DFT results

r2SCAN predicts that an O atom (bonded to 1 In and 3 Zn; 3.52 Å from the defect) at an O vacancy holding one H (charge +1; as H on metal; the missing O was bonded to 1 Ga and 2 Zn; nearest metals Zn at 2.1 Å, Ga at 2.2 Å, Zn at 2.5 Å, Zn at 3.3 Å and Ga at 3.8 Å) in amorphous InGaZnO4 of low density (5.53 g/cm³) (remark: not checked against measurements; a learned potential made the glass; includes a lasting rearrangement of the glass; without the cell's charged background, about 0.2 eV higher per unit of positive charge; with the core hole its sign may differ) has an initial-state O 1s binding-energy shift (relative to its element's mean in the defect-free film) of 0.20 eV and an initial-state O 1s binding-energy shift (relative to the same atom without the defect) of 0.08 eV.